DFT results

Formula; Case; Method; Remark; Minimum recoil kinetic energy needed to escape the surface [eV]; Threshold recoil energy as a multiple of the removal energy without relaxation
H-terminated Si(111) (one H per surface Si) after addition of 0.9 HCl per nm²; recoil ejection of SiCl from the surface, SiCl recoiling as a unit along the outward normal, bound to the surface by 3 Si–Si bonds, its Si initially 2.24 Å below the uppermost atom, 1.15 nm² supercell at 0 K; r2SCAN molecular dynamics; "this method missed its lab check on differences between elements' cohesive energies; the threshold for a recoil of one of its atoms alone could be quite different"; 9.21; 1.46